Simulation summary

Ga2AlAs2Sb in Cm, #8, ε = -2.25% along [001], all other strain components zero by PBE => avg. NN distance r_NN 2.497 angstrom, shortest center-to-vertex distance in the Ga coordination polyhedron 2.477 angstrom, longest Ga–X distance (X = first-shell neighbor) 2.653 angstrom
HfMoN2 in P-3m1, #164, +3% biaxial strain parallel to (0001), zero out-of-plane strain by PBE => avg. NN distance r_NN 2.274 angstrom, shortest center-to-vertex distance in the N coordination polyhedron 2.267 angstrom, longest N–X distance (X = first-shell neighbor) 2.295 angstrom
CdInAlO4, two-dimensional crystal by PBE => avg. NN distance r_NN 1.972 angstrom, vertical distance between the top and bottom atoms 7.697 angstrom, a-axis length 3.294 angstrom, d_avg (O site to first-shell neighbours) 2.071 angstrom
zirconium nitride (ZrN) in Fm-3m, #225, using the TiN cell parameters by PBE => avg. NN distance r_NN 2.124 angstrom, mean Zr-site bond distance (CN = 6) 2.124 angstrom
NiFe in Pm-3m, #221 by PBEsol => avg. NN distance r_NN 2.439 angstrom, a-axis length 2.816 angstrom, mean Fe-site bond distance (CN = 8) 2.439 angstrom
bismuth tellurochloride (BiTeCl), two-dimensional crystal, uniaxial strain ε_xx = +1.6%, x ∥ shortest lattice vector by PBEsol => avg. NN distance r_NN 2.944 angstrom, vertical distance between the top and bottom atoms 3.343 angstrom, shortest center-to-vertex distance in the Te coordination polyhedron 3.008 angstrom, longest Te–X distance (X = first-shell neighbor) 3.018 angstrom, in-plane transverse strain -0.421 %
Ge9Si7 in Pm, #6, +2.4% biaxial strain parallel to (100), zero out-of-plane strain by PBEsol => avg. NN distance r_NN 2.425 angstrom, shortest center-to-vertex distance in the Si coordination polyhedron 2.396 angstrom, longest Si–X distance (X = first-shell neighbor) 2.470 angstrom
TiVAl2 in Pmmm, #47, using the TiVSi2 cell parameters by PBEsol => avg. NN distance r_NN 2.534 angstrom, mean Al-site bond distance (CN = 12) 2.679 angstrom
WHfTe4, two-dimensional crystal, using the WMoTe4 cell parameters by PBE => avg. NN distance r_NN 2.775 angstrom, vertical distance between the top and bottom atoms 4.045 angstrom, mean Hf-site bond distance (CN = 6) 2.860 angstrom
sodium chromite (NaCrO2) in C2/m, #12, +1.12% shear deformation between [010] and [001] by r2SCAN => avg. NN distance r_NN 2.093 angstrom, shortest center-to-vertex distance in the Cr coordination polyhedron 2.015 angstrom, longest Cr–X distance (X = first-shell neighbor) 2.017 angstrom
CoPdSn4 in P4/mmm, #123, using the CoNiSn4 cell parameters by PBEsol => avg. NN distance r_NN 2.636 angstrom, mean Pd-site bond distance (CN = 8) 2.701 angstrom
Ga4PAs3 in Amm2, #38, using the In4PAs3 cell parameters by PBEsol => avg. NN distance r_NN 2.586 angstrom, mean Ga-site bond distance (CN = 4) 2.615 angstrom
KAlNb2O6 in I-42m, #121, using the KScNb2O6 cell parameters by PBEsol => avg. NN distance r_NN 2.048 angstrom, mean Al-site bond distance (CN = 4) 1.954 angstrom
Zr3NbTi4Si8 in Pmm2, #25, +1.6% biaxial strain parallel to (001), zero out-of-plane strain by PBE => avg. NN distance r_NN 2.687 angstrom, shortest center-to-vertex distance in the Zr coordination polyhedron 2.761 angstrom, longest Zr–X distance (X = first-shell neighbor) 3.130 angstrom
CeMo2CSi2 in P4/mmm, +1.5% biaxial strain in the (110) plane, other dimensions held by PBEsol => avg. NN distance r_NN 2.294 angstrom, shortest center-to-vertex distance in the Mo coordination polyhedron 2.107 angstrom, longest Mo–X distance (X = first-shell neighbor) 2.107 angstrom
molybdenum diselenide (MoSe2), two-dimensional crystal, biaxially strained in plane by -1.5% by PBE => avg. NN distance r_NN 2.533 angstrom, vertical distance between the top and bottom atoms 3.377 angstrom, shortest center-to-vertex distance in the Mo coordination polyhedron 2.533 angstrom, longest Mo–X distance (X = first-shell neighbor) 2.533 angstrom